Y<sub>2</sub>Au<sub>2</sub>S<sub>3</sub>O (space group Pm) | OFR2 (remark: doubtful: it includes the strain energy of another functional's geometry) | enthalpy of mixing ΔH<sub>mix</sub> from the R-3m end members YAuO<sub>2</sub> and YAuS<sub>2</sub> 66.15 meV atom⁻¹